Computed values

Crystal & Case & Theory & Remark & Static isotropic electronic polarizability α_iso [Å³] \\
\hline
gaseous GeH2(thf) & name: dihydrido(tetrahydrofuran)germanium & ωB97M-V without VV10//ωB97X-D3(BJ) & not checked against measurements & 13.7 \\
gaseous ReO2(NMe2) & name: (dimethylamido)dioxorhenium & ωB97M-V without VV10//ωB97X-D3(BJ) & not checked against measurements & 12.0 \\
gaseous SiMeBr2 & name: dibromo(methyl)silicon & ωB97M-V without VV10//ωB97X-D3(BJ) & not checked against measurements & 12.8 \\
gaseous Fe(NO) & name: nitrosyliron & ωB97M-V without VV10//ωB97X-D3(BJ) & not checked against measurements; a ground state's spin is unsure; spin-contaminated & 9.41 \\
gaseous SiI & name: iodosilylidyne radical & ωB97M-V without VV10//ωB97X-D3(BJ) & not checked against measurements & 10.6 \\
gaseous CrH2 & name: chromium dihydride & ωB97M-V without VV10//ωB97X-D3(BJ) & not checked against measurements & 6.67 \\
gaseous TeMe(SH) & name: methyl(sulfanyl)tellurium & ωB97M-V without VV10//ωB97X-D3(BJ) & not checked against measurements & 11.5 \\
gaseous Si2Me6 & name: hexamethyldisilane & ωB97M-V without VV10//ωB97X-D3(BJ) & not checked against measurements & 19.6 \\
gaseous BCl2I & name: dichloroiodoborane & ωB97M-V without VV10//ωB97X-D3(BJ) & not checked against measurements & 11.3 \\
gaseous W(CO)(PH3) & name: carbonyl(phosphine)tungsten & ωB97M-V without VV10//ωB97X-D3(BJ) & not checked against measurements & 16.5 \\
gaseous IrS2 & name: iridium disulfide & ωB97M-V without VV10//ωB97X-D3(BJ) & not checked against measurements; spin-contaminated & 13.1 \\
gaseous AlMe2(CH2SiMe3) & name: dimethyl(trimethylsilylmethyl)aluminium & ωB97M-V without VV10//ωB97X-D3(BJ) & not checked against measurements & 18.9 \\
gaseous Mo(CO)5 & name: pentacarbonylmolybdenum & ωB97M-V without VV10//ωB97X-D3(BJ) & not checked against measurements & 18.7 \\
gaseous V(O)H & name: hydridooxovanadium & ωB97M-V without VV10//ωB97X-D3(BJ) & not checked against measurements & 6.14 \\
gaseous GeOI2 & name: diiodooxogermanium & ωB97M-V without VV10//ωB97X-D3(BJ) & not checked against measurements & 15.5 \\
gaseous Mg(SiH3)2 & name: bis(silyl)magnesium & ωB97M-V without VV10//ωB97X-D3(BJ) & not checked against measurements & 15.6 \\
gaseous OsO2F2 & name: difluorodioxoosmium & ωB97M-V without VV10//ωB97X-D3(BJ) & not checked against measurements & 6.46 \\
gaseous PFCl & name: chlorofluorophosphorus & ωB97M-V without VV10//ωB97X-D3(BJ) & not checked against measurements & 6.06 \\
gaseous GeFI & name: fluoroiodogermylene & ωB97M-V without VV10//ωB97X-D3(BJ) & not checked against measurements & 10.1 \\
gaseous GeH2(NCMe) & name: (acetonitrile)dihydridogermanium & ωB97M-V without VV10//ωB97X-D3(BJ) & not checked against measurements & 11.2 \\
gaseous Ti(C5Me5)(OMe)2 & name: dimethoxo(pentamethylcyclopentadienyl)titanium & ωB97M-V without VV10//ωB97X-D3(BJ) & not checked against measurements & 27.1 \\
gaseous SeF3 & name: selenium trifluoride & ωB97M-V without VV10//ωB97X-D3(BJ) & not checked against measurements & 4.75 \\
gaseous WCl2 & name: tungsten dichloride & ωB97M-V without VV10//ωB97X-D3(BJ) & not checked against measurements; a ground state's spin is unsure & 10.9 \\
gaseous Sn(SiH3)3 & name: tris(silyl)tin & ωB97M-V without VV10//ωB97X-D3(BJ) & not checked against measurements & 21.6 \\
gaseous ZnCl(acac) & name: (acetylacetonato)chlorozinc & ωB97M-V without VV10//ωB97X-D3(BJ) & not checked against measurements & 16.0 \\
gaseous MoH3 & name: molybdenum trihydride & ωB97M-V without VV10//ωB97X-D3(BJ) & not checked against measurements & 7.57 \\
gaseous Hf(SiMe3)Cl3 & name: trichloro(trimethylsilyl)hafnium & ωB97M-V without VV10//ωB97X-D3(BJ) & not checked against measurements & 22.4 \\
gaseous BH3(OH2) & name: aquatrihydridoboron & ωB97M-V without VV10//ωB97X-D3(BJ) & not checked against measurements & 4.14 \\
gaseous Ge(vinyl)3 & name: trivinylgermanium & ωB97M-V without VV10//ωB97X-D3(BJ) & not checked against measurements & 17.0 \\
gaseous AgO & name: silver monoxide & ωB97M-V without VV10//ωB97X-D3(BJ) & not checked against measurements & 4.59 \\
gaseous Zr(OMe)4 & name: tetramethoxozirconium & ωB97M-V without VV10//ωB97X-D3(BJ) & not checked against measurements & 17.0 \\
gaseous SnOBr & name: bromooxotin & ωB97M-V without VV10//ωB97X-D3(BJ) & not checked against measurements & 10.1 \\